{"formula": "C₂H₄* → 2 CH₂* on N/Ti-terminated TiN(100)", "xc": "optB88-vdW//rev-vdW-DF2", "remark": "not checked against measurements", "ΔE of reaction with adsorbates at infinite separation [eV]": 2.01}
{"formula": "non-crystalline In–Ga–Zn oxide with [In]:[Ga]:[Zn] = 1:1:2", "case": "Zn atom (bonded to 4 O; 3.15 Å from the defect) at an O vacancy (charge 0; the missing O was bonded to 2 Ga and 1 Zn; nearest metals Ga at 1.6 Å, Ga at 1.6 Å, Zn at 2.4 Å, Zn at 3.2 Å and Zn at 3.6 Å)", "xc": "r2SCAN", "remark": "such values missed their lab check; a learned potential made the glass", "⁶⁷Zn NQCC (C_Q) [MHz]": -15.9, "EFG asymmetry parameter η": 0.58}
{"formula": "Rh(N₂)⁻ + CO channel of dissociative attachment to Rh(CO)(N₂) in the gas phase", "xc": "CCSD(T)//ωB97X-D3(BJ)", "remark": "not checked against measurements; some of this molecule's thresholds have a large triples correction", "reaction threshold energy from thermochemistry at 0 K [eV]": 1.02}
{"formula": "ruthenium silicide (RuSi)", "sg": "#221", "case": "off-center B on the Si site", "xc": "PBEsol", "remark": "not checked against measurements", "ΔEf relative to the most stable B site (Ru-rich limit set by E_f = 0 for a native defect) [eV]": 0.00, "ΔEf relative to the most stable B site (Si-rich limit set by E_f = 0 for a native defect) [eV]": 0.24, "ΔEf relative to the most stable B site (midpoint chemical potentials) [eV]": 0.00}
{"formula": "clean ruthenium (0001) surface", "case": "inhibitor layer of pinacolborane (bound by HBpin → BC6H12O2* + ½ H2), lateral cell area: 1.57 nm²", "xc": "optB88-vdW//r2SCAN+rVV10", "remark": "r2SCAN+rVV10 missed its lab check on layers' densities and losses", "stepwise reaction energy per added molecule for a coverage increase from 0 to 0.6 molecules/nm² [eV]": -1.27, "stepwise reaction energy per added molecule for a coverage increase from 0.6 to 1.3 molecules/nm² [eV]": -1.19, "stepwise reaction energy per added molecule for a coverage increase from 1.3 to 1.9 molecules/nm² [eV]": -1.14, "stepwise reaction energy per added molecule for a coverage increase from 1.9 to 2.5 molecules/nm² [eV]": -0.51, "stepwise reaction energy per added molecule for a coverage increase from 2.5 to 3.2 molecules/nm² [eV]": 2.40}
{"formula": "a-In-Ga-Zn-O (In:Ga:Zn = 2:2:1) containing an H_i defect", "case": "168-atom supercell, sample 6, EF at the CBM, referenced to ½H₂", "xc": "DD-PBE0", "remark": "a learned potential made the glass; not checked against measurements", "min. E_f over sites (charge state +1) [eV]": -0.71, "E_form at the most stable site (q = -1, hydride only for q = -1) [eV]": 0.07}
{"formula": "N_O in orthorhombic Hf₀.₅Zr₀.₅O₂ between TiN(111) electrodes with 5.6 extra O per nm²", "case": "in orthorhombic Hf₀.₅Zr₀.₅O₂, 6.3 Å from the outermost electrode plane at interface 1, site coordinated by 2 Hf and 1 Zr, 6.3×10¹³ cm⁻²", "xc": "LAK", "remark": "one site in one model; the defect moves or rebonds away from this site; the oxide holds a little charge at the Fermi level", "charge state at the electrode Fermi level [e]": -1}
{"formula": "Mn at the Σ3 (111)[11̄0] symmetric tilt grain boundary in bcc Mo", "case": "on Mo sites, solute coverage 5.82 atoms/nm²", "xc": "PBEsol + Landauer transport", "remark": "the same calculation in r2SCAN missed its lab check on pure metals' clean boundaries; the functionals differ widely on the added resistance; what a magnetic solute adds depends strongly on the functional; the functionals differ on the solute's moment; may not be converged; its magnetic state is unsure", "specific resistance of the spin-up channel [fΩ m²]": 2.22, "specific resistance of the spin-down channel [fΩ m²]": 2.22}
{"formula": "gaseous AlMe(dmae)", "case": "name: (2-dimethylaminoethoxo)(methyl)aluminium", "xc": "ωB97X-D3(BJ)", "zero-point vibrational energy (ZPVE) [eV]": 4.973}
{"formula": "β-Si₃N₄", "case": "sulfur substitutional on nitrogen, charge -3, on the N site with 3 Si at 1.73 to 1.74 Å, atom: S with 2 Si at 2.20 to 2.27 Å and 4 N at 2.64 to 2.81 Å, part of the defect", "xc": "HSE06 ΔSCF on r2SCAN geometries", "remark": "such values missed their lab check, which had only other elements", "S 2p core-level binding energy shift relative to substitutional S on the N site in charge state +1 [eV]": -4.97}
{"formula": "dissociative electron capture by gaseous IrOF₄ to give IrOF₃⁻ and atomic fluorine", "xc": "ωB97M-V//ωB97X-D3(BJ)", "remark": "not checked against measurements; a ground state's spin is unsure", "reaction threshold energy from thermochemistry at 0 K [eV]": -1.70}
{"formula": "CF2 adsorbed on Si(100)-(2×1), with one H on each dimer atom", "case": "coverage 0.85 per nm², intact", "xc": "RPA@PBEsol//r2SCAN+rVV10", "remark": "not checked against measurements; at best metastable, as a reacted form is lower in r2SCAN+rVV10", "E_ads (negative for stable adsorption) [eV]": -0.07}